| compound | symmetry | system | measured | functional | remark | result |
|---|---|---|---|---|---|---|
| monoclinic W<sub>3</sub>VSe<sub>5</sub>Te<sub>3</sub> | Pm | - | - | r2SCAN+D3(BJ) | - | average distance d<sub>avg</sub> from W to the 6 nearest atoms 2.604 Å |
| trigonal NbWAlC | P-3m1 | neutral aluminum on the carbon site (AlC) (next to 6 W), 32-atom supercell | - | HSE12s | - | density of states within about 0.4 eV of the Fermi energy 0.319 states/eV per atom |
| hexagonal ThPtIn | P-62m | (10-10) face, 13.0 Å thick film | - | r2SCAN meta-GGA | - | work function 3.19 eV |
| rhombohedral HfNbVMoO<sub>6</sub> | R3 | - | - | SCAN+rVV10 | doubtful | density of states within about 0.4 eV of the Fermi energy 0.639 states/eV per atom; spin polarisation near the Fermi level 21.45 % |
| YRuAl11 | C2/m | Lu substituting for Y, 1 in 4 | - | optB88-vdW | - | density of states within about 0.4 eV of the Fermi energy 0.411 states/eV per atom |
| trigonal TiMo<sub>3</sub>C<sub>2</sub>N<sub>2</sub> | P3m1 | silicon substitutional on carbon (SiC) (next to 3 Mo and 3 Ti), 1 out of 8 | - | r2SCAN meta-GGA | - | unit-cell edge length a 2.919 Å; c-axis lattice parameter 11.42 Å; average nearest-neighbor distance at the 6-coordinate dopant site 2.367 Å; lattice volume change on a per-atom basis 3.388 % |
| tetragonal KLaFe<sub>2</sub>O<sub>6</sub> | P4/mmm | neutral potassium vacancy (VK), 40 atoms per supercell, pure elements as reference | - | WC | doubtful: it includes the strain energy of another functional's geometry | E<sub>form</sub> 4.40 eV |
| tetragonal LaAu<sub>2</sub>GaSn | P4/nmm | (100) face, 4.5 Å thick film | - | optB88-vdW | - | work function 3.59 eV |
| Ca2SnO4 | Pbam | (100) surface, 5.7 Å film | - | HSE12s | - | conduction band minimum below the vacuum level 3.46 eV |
| trigonal InSiO<sub>3</sub> | P-31m | - | - | DFT (PBEsol) | - | single-crystal elastic constant C13 60.73 GPa; single-crystal elastic constant C33 186.2 GPa; single-crystal elastic constant C44 25.42 GPa; ν<sub>VRH</sub> 0.317; polycrystalline longitudinal sound velocity 6.439 km s⁻¹; polycrystalline transverse sound velocity 3.330 km s⁻¹ |
| orthorhombic V<sub>2</sub>PdNi | Cmmm | - | - | r2SCAN meta-GGA | - | atomic volume 12.7 A^3/atom |
| IrAl3 | P63/mmc | Mo substituting for Ir, 12.5% Mo | - | HSE06 hybrid DFT | - | density of states within about 0.4 eV of the Fermi energy 0.123 states/eV per atom |
| monoclinic NiAu<sub>2</sub>Zn<sub>2</sub> | C2/m | (001) face, 5.3 Å thick film | - | r2SCAN meta-GGA | - | work function 4.51 eV |
| orthorhombic PrIrGe | Pnma | (010) face, 4.4 Å thick film | - | GAM | - | density of states within about 0.2 eV of the Fermi energy 2.570 states/eV per atom; spin polarisation near the Fermi level 84.92 %; largest local magnetic moment (spin contribution) 2.378 μ_B |
| CaCu7O12 | Im-3 | neutral H interstitial, 40-atom cell | - | r2SCAN meta-GGA | - | largest displacement of a host atom 0.152 Å |
| Sr2CaAg6 | - | (10-10) film, about 7 Å thick ({11-20} on the underlying hexagonal axes), with Cd for the outermost Ag | - | GAM | - | work function 3.72 eV |
| eulytite (bismuth orthosilicate) | - | vanadium substitutional on silicon, 1 out of 6 | - | HSE06 hybrid DFT | - | calculated highest occupied to lowest unoccupied eigenvalue gap 3.030 eV; net spin magnetic moment per cell 1 μ_B; largest local magnetic moment (spin contribution) 0.773 μ_B |
| monoclinic Ca<sub>2</sub>MgHg<sub>3</sub>O<sub>6</sub> | C2/m | - | - | revPBE0 | - | calculated band gap 4.51 eV |
| Zr2NbPt9 | P4/mmm | neutral Nb-on-Pt antisite (site 2 of 4), 24-atom cell | - | TASK | - | density of states within about 0.4 eV of the Fermi energy 0.485 states/eV per atom |
| hexagonal Ca<sub>3</sub>AuIn<sub>3</sub>Ge<sub>2</sub> | P-62m | - | - | optB86b-vdW | doubtful: it includes the strain energy of another functional's geometry | ΔE<sub>f</sub> -0.63 eV atom⁻¹ |
| Ruddlesden–Popper Cs<sub>2</sub>PbCl<sub>2</sub>I<sub>2</sub> | - | - | optical gap = 3.04 eV (direct, exciton absorption subtracted, UV-vis diffuse reflectance) | DFT (PBEsol) | - | calculated band gap 2.26 eV |
| Ta3Nb2Fe | Cmmm | (010) surface, 13.5 Å film | - | HSE06 hybrid DFT | doubtful | work function 4.72 eV |
| ordered In$_{0.2}$Ga$_{0.2}$Al$_{0.6}$Sb (11$\bar{2}$0) | R3m, #160 | 4.4 Å thick film | - | SCAN+rVV10 | - | ionization energy 5.18 eV |
| orthorhombic ordered Hf<sub>0.75</sub>Ti<sub>0.25</sub>O<sub>2</sub> | Immm | - | - | DFT-LDA | - | atomic volume 11.6 A^3/atom |